Computed values

AgSc$_{2}$Si$_{2}$ [P4/mbm]
functional: r²SCAN
near-Fermi-level density of states (DOS, window half-width ≈ 0.4 eV): 0.454 states/eV per atom

AlCoIrMn [F$\bar{4}$3m], neutral aluminum monovacancy, 32-atom cell
functional: TM
near-Fermi-level density of states (DOS, window half-width ≈ 0.4 eV): 0.703 states/eV per atom
spin polarisation near the Fermi level: 67.25 %
net spin magnetisation per cell: 29.27 μB
highest spin moment of any atom: 3.011 μB

In$_{5}$MgZr$_{2}$ [Pbam], indium-site lead (site 2 of 3), 1 in 20
functional: HSE06
near-Fermi-level density of states (DOS, window half-width ≈ 0.4 eV): 0.380 states/eV per atom

AuSbSn [P3m1], neutral antisite tin on the gold sublattice, 27-atom cell
functional: r²SCAN+D3(BJ)
near-Fermi-level density of states (DOS, window half-width ≈ 0.4 eV): 0.486 states/eV per atom

Co2Ni2Ge3Si5 [Cm]
functional: HSE06
near-Fermi-level density of states (DOS, window half-width ≈ 0.4 eV): 0.169 states/eV per atom

Ca$_{5}$Mg [P4/mmm], neutral oxygen at an interstitial site, 24-atom cell
functional: TM
near-Fermi-level density of states (DOS, window half-width ≈ 0.4 eV): 1.036 states/eV per atom

C$_{2}$MnRuY [I$\bar{4}$m2]
functional: r²SCAN
remark: doubtful: it relaxed to a cell whose proportions differ from the given one's by over 8%
near-Fermi-level density of states (DOS, window half-width ≈ 0.4 eV): 0.413 states/eV per atom
spin polarisation near the Fermi level: -14.44 %
highest spin moment of any atom: 2.527 μB

Cr$_{4}$GaW [F$\bar{4}$3m], chromium-site copper, 1 in 16
functional: HSE06
near-Fermi-level density of states (DOS, window half-width ≈ 0.4 eV): 0.469 states/eV per atom